DFT results

* NH on hydroxylated α-cristobalite SiO$_{2}$(101) with 4.9 Q3 silanols per nm², adsorbed without dissociation, 0.61/nm²: RPBE-D3//r²SCAN+rVV10 (remark: the same calculation in r2SCAN+rVV10 missed its lab check; at best metastable, as a reacted form is lower in r2SCAN+rVV10) adsorption energy E$_{ads}$ (negative = exothermic) -0.27 eV